Computed values

Compound  System  Functional  Remark  Isotropic part of the ¹H hyperfine tensor [MHz]  ¹H hyperfine interaction along the principal axis of weakest coupling [MHz]  ¹H hyperfine coupling tensor principal component (intermediate in magnitude) [MHz]  ¹H A-tensor principal value (largest by absolute value) [MHz]
low-density a-InGaZnO4 model with ρ = 4.75 g·cm⁻³  H atom (neighbours Zn at 1.74 Å (which has 3 O); nearest O at 2.33 and 2.54 Å) with the most spin in its sphere at interstitial H (charge 0; as H on metal; nearest metals Zn at 1.7 Å, In at 2.6 Å, In at 2.8 Å, In at 3.0 Å and Ga at 3.2 Å)  HSE06 on r2SCAN geometries  a learned potential made the glass; the structure isn't a minimum in HSE06; this form is never the stable one in HSE06  1085  1082  1086  1088
a-GaZnO (Ga:Zn = 1:1)  H atom (neighbours Zn at 2.08 Å (which has 3 O); nearest O at 2.37 and 2.62 Å; H at 0.764 Å) at an O vacancy holding two H (charge +1; as H2; the missing O was bonded to 2 Ga and 2 Zn; nearest metals Ga at 1.9 Å, Zn at 2.4 Å, Zn at 3.0 Å, Zn at 3.0 Å and Ga at 3.1 Å)  r2SCAN  not checked against measurements; a learned potential made the glass; this form is never the stable one in HSE06  52.8  51.2  51.8  55.4